Simulation summary

beta-Ga2O3 (C2/m), Ca on Ga's site next to Mg on Ga's site, in its lowest form at each charge | HSEsol (remark: not checked against measurements) | relaxation volume ΔV_rel of the 0 charge state: 15.7 Å³ | biaxial strain coefficient of the formation energy, (001) plane, tensile strain positive, charge state q = 0: -401 meV/% | ∂E_form/∂ε for [100] uniaxial loading with free lateral relaxation, tensile strain positive, charge 0: -143 meV/%
HfZrO4 (Pc), Sr on Hf's site next to a vacancy of O, an ordered alloy, in its lowest form at each charge | DFT-HSE06 (remark: not checked against measurements) | relaxation volume of the defect with charge -1, electron chemical potential at the VBM: 9.6 Å³ | V_rel (q = -1, EF = CBM): 7.9 Å³
Ni₂Si (#62), Brᵢ center, another low site, Br takes a site of Si and pushes that atom out, Br next to 10 Ni and 1 Si, one Si atom moved from its own site to a site of Ni, host Ni displaced off the lattice sites, 0.19 Å from the nearest ideal Si site | DFT-r2SCAN (remark: rough, from a coarse k-mesh) | trace of the relaxation volume tensor: 27.5 Å³
4H-SiC (P63mc), Si on C's site next to interstitial O, in its lowest form at each charge | DD-r2SCAN (remark: not checked against measurements) | relaxation volume of the defect with charge +2, electron chemical potential at the VBM: 17.1 Å³ | V_rel (q = +2, EF = CBM): 18.0 Å³ | linear strain dependence of the formation energy under in-plane biaxial tension on (001), defect charge +2, Fermi level pinned at the valence band edge: -408 meV/% | strain sensitivity of the defect formation energy under [100] uniaxial tensile stress, signed minimum over orientations (q = +2, Fermi level at VBM): -281 meV/% | max ∂E_form/∂ε for [100] uniaxial stress, tension positive, maximum taken over orientations, charge state q = +2, εF = VBM: 44 meV/%
cubic Y₂O₃, V_O-Al_Y, in its lowest form at each charge | DD-r2SCAN (remark: not checked against measurements) | relaxation volume of the defect with charge +2, electron chemical potential at the VBM: -12.4 Å³ | V_rel (q = +2, EF = CBM): -3.1 Å³ | minimum dE_f/dε over defect orientations for biaxial tensile strain in the (001) plane, q = +2, EF at the VBM: 116 meV/% | biaxial strain coefficient of the defect formation energy ((001) plane, tensile positive), highest value over all orientations, charge state +2, Fermi energy at the valence-band edge: 127 meV/% | strain sensitivity of the defect formation energy under [110] uniaxial tensile stress, signed minimum over orientations (q = +2, Fermi level at VBM): 6 meV/% | max ∂E_form/∂ε for [110] uniaxial stress, tension positive, maximum taken over orientations, charge state q = +2, εF = VBM: 97 meV/%
ZnTe, V_Te-P_Te, in its lowest form at each charge | DFT-HSE06 (remark: not checked against measurements) | relaxation volume of the defect with charge +1, electron chemical potential at the VBM: 6.4 Å³ | V_rel (q = +1, EF = CBM): 23.9 Å³ | minimum dE_f/dε over defect orientations for biaxial tensile strain in the (001) plane, q = +1, EF at the VBM: -26 meV/% | biaxial strain coefficient of the defect formation energy ((001) plane, tensile positive), highest value over all orientations, charge state +1, Fermi energy at the valence-band edge: -13 meV/% | strain sensitivity of the defect formation energy under [110] uniaxial tensile stress, signed minimum over orientations (q = +1, Fermi level at VBM): -19 meV/% | max ∂E_form/∂ε for [110] uniaxial stress, tension positive, maximum taken over orientations, charge state q = +1, εF = VBM: -7 meV/%
Pd (Fm-3m), interstitial Ar, most stable site, Ar takes a site of Pd and pushes that atom out, Ar next to 13 Pd, host Pd displaced off the lattice sites | DFT-r2SCAN (remark: run without spin, though r2SCAN would give the crystal moments; rough, from a coarse k-mesh) | trace of the relaxation volume tensor: 39.1 Å³
Si, Nᵢ-Bi_Si, in its lowest form at each charge | DFT-r2SCAN | relaxation volume of the defect with charge +2, electron chemical potential at the VBM: 23.0 Å³ | V_rel (q = +2, EF = CBM): 17.3 Å³ | minimum dE_f/dε over defect orientations for biaxial tensile strain in the (001) plane, q = +2, EF at the VBM: -256 meV/% | biaxial strain coefficient of the defect formation energy ((001) plane, tensile positive), highest value over all orientations, charge state +2, Fermi energy at the valence-band edge: -15 meV/% | strain sensitivity of the defect formation energy under [110] uniaxial tensile stress, signed minimum over orientations (q = +2, Fermi level at VBM): -145 meV/% | max ∂E_form/∂ε for [110] uniaxial stress, tension positive, maximum taken over orientations, charge state q = +2, εF = VBM: 62 meV/%